Computed values

W3MoTe8 (#6) by PBE+D3(BJ) → D(E) averaged from about 0.4 eV below to about 0.4 eV above EF 0.311 states/eV per atom
Si6Ge5Sn (#156) by GFN1-xTB (tight binding) → D(E) averaged from about 0.4 eV below to about 0.4 eV above EF 0.093 states/eV per atom